Calculations on γ-LiFeO2 with r2SCAN+U yield a theoretical density of 4.40 g/cc and a formation energy ΔE_cp relative to the most competing phases of -60 meV per atom. When LiFeO2 (cubic, Fm-3m) is measured, the density is 4.368 g/cm³ (single crystal).

With HSEsol, we obtain for Cd16Zn15InPTe31 in Cm a formation enthalpy of -0.53 eV per atom.

With r2SCAN+rVV10, we obtain for ordered PbMg0.5Zn3.5SnO4 in P1, no. 1 a shear modulus G of 18 GPa and a Young's modulus of elasticity of 49 GPa.

With r2SCAN+rVV10, we obtain for CaMgCu2P2 in P-3m1, no. 164 a total magnetic moment per atom of 0.00 μB/atom.